Calculated properties

crystal; symmetry; method; result
MgCd3Se2Te2; Cmm2; PBEsol+D3; volume 30 Å³/atom
InGa5Sb4As2; P1; HSE06; volume 28 Å³/atom
Ta2NbAu6; R-3m; r2SCAN; formation energy -0.1 eV atom⁻¹
Sr2PtO4; Cmmm; SevenNet-l3i5 (machine-learned potential); formation energy -1.9 eV atom⁻¹